monoclinic ZnCdCaNAs (space group P2$_{1}$/m) was studied in WC (remark: doubtful: it includes the strain energy of another functional's geometry), where its ΔH$_{mix}$ relative to Ca$_{2}$ZnNAs (P21/m) and Cd$_{2}$ZnNAs (P21/m) equals -84.04 meV per atom.

Within WC, monoclinic Zn$_{2}$Cd$_{3}$CaN$_{2}$As$_{2}$ (space group Pm) (remark: doubtful: it includes the strain energy of another functional's geometry) is found to have a ΔH$_{mix}$ relative to Ca$_{2}$ZnNAs (P21/m) and Cd$_{2}$ZnNAs (P21/m) of -24.27 meV per atom.